First-principles data

Co (cobalt) [Fm$\bar{3}$m], [011] step on the (100) surface, unreconstructed, one layer high, from the vicinal (5 -1 1) surface with terraces 6.1 Å wide, for the Co atom with 8 neighbours within 2.94 Å by DFT-PBEsol -> outward displacement from the bulk site (normal to the vicinal surface) -0.05 Å, mean change in its bond lengths from the bulk -1.2 %, centre of its occupied d states (relative to the Fermi level) -2.10 eV, atomic magnetic moment 1.82 μB
W (tungsten) [Im$\bar{3}$m], [01$\bar{1}$] step (for a miscut toward (111)) on the (211) surface, unreconstructed, one layer high, from the vicinal (533) surface with terraces 14.6 Å wide, for the W atom with 10 neighbours within 3.28 Å by DFT-PBEsol -> outward displacement from the bulk site (normal to the vicinal surface) -0.06 Å, mean change in its bond lengths from the bulk -1.5 %, centre of its occupied d states (relative to the Fermi level) -2.58 eV
Cu3Au [Pm-3m], (100) surface, L12 structure, 18.7 Å slab, relaxed in the 1×1 cell, cut between atomic planes 1.87 Å apart, with Cu outermost on one side and Cu and Au on the other, on the side cut with Cu outermost, for the Cu atom 1.79 Å below the outermost atom by DFT-r2SCAN -> outward displacement from the bulk site 0.01 Å, lateral displacement from the bulk site 0.00 Å, Bader charge 0.20 e, shortest Cu-Cu distance 2.589 Å